Calculated properties

Task: estimate the PBE result for aluminium tantalate (P$\bar{4}$m2) (external pressure of 8 GPa) (remark: doubtful).
Answer: orientationally averaged effective hole mass (harmonic average) 1.045 m_e

Q: What does GFN1-xTB (tight binding) give for Mo1 S1 Se1 (P$\bar{6}$m2) (+2% (0001) biaxial strain) (remark: doubtful: it relaxed to a cell whose proportions differ from the given one's by over 8%)?
A: The orientationally averaged effective hole mass (harmonic average) is 1.410 m_e, the elastic strain energy is 7.814 meV atom⁻¹ and the mean biaxial stress (tension positive) is 3.193 GPa.

Q: What does rev-vdW-DF2 give for Mo1 S5 Se3 W3 (Pm) (external pressure of 4 GPa)?
A: The orientationally averaged effective hole mass (harmonic average) is 0.691 m_e.

Task: estimate the mBJ result for LiLaTi2O6 (I-42m) (at 3 GPa).
Answer: orientationally averaged effective hole mass (harmonic average) 2.751 m_e

Q: What does PBEsol give for Ge3 O8 Si1 (R$\bar{3}$) (uniaxially strained by +1.6% along [1$\bar{1}$00])?
A: The orientationally averaged effective hole mass (harmonic average) is 0.818 m_e, the elastic strain energy is 2.710 meV atom⁻¹ and the σ (uniaxial, tension positive) is 6.869 GPa.

Task: estimate the PBE+D3(BJ) result for CdI2-type MgI2 (P-3m1) (+2% biaxial strain in the (0001) plane, other dimensions held).
Answer: orientationally averaged effective hole mass (harmonic average) 0.638 m_e, elastic strain energy 4.887 meV atom⁻¹ and mean biaxial stress (tension positive) 1.147 GPa

Q: What does LDA give for Mg1 Pb1 S1 Se1 (R3m) (-1.6% (11$\bar{2}$0) biaxial strain)?
A: The orientationally averaged effective hole mass (harmonic average) is 0.254 m_e, the elastic strain energy is 4.397 meV atom⁻¹ and the mean biaxial stress (tension positive) is -1.997 GPa.

Task: estimate the r2SCAN result for GeSnO4 (F-43m) (remark: doubtful).
Answer: orientationally averaged effective hole mass (harmonic average) 2.636 m_e

Q: What does PBE give for SnSiO4 (P21) (remark: doubtful)?
A: The orientationally averaged effective hole mass (harmonic average) is 5.001 m_e.

Q: What does PW91 give for andalusite (Al$_{2}$SiO$_{5}$) (uniaxially strained by +4.5% along [001]) (remark: doubtful)?
A: The orientationally averaged effective hole mass (harmonic average) is 3.101 m_e.

Q: What does PBE give for InGaAlP3 (Cm) (-4.5% uniaxial strain along [010])?
A: The orientationally averaged effective hole mass (harmonic average) is 0.251 m_e, the elastic strain energy is 17.16 meV atom⁻¹ and the σ (uniaxial, tension positive) is -5.470 GPa.

Q: What does MS2 give for SrBi$_{2}$O$_{6}$ (strontium bismuth oxide) (P$\bar{3}$1m)?
A: The orientationally averaged effective hole mass (harmonic average) is 4.114 m_e.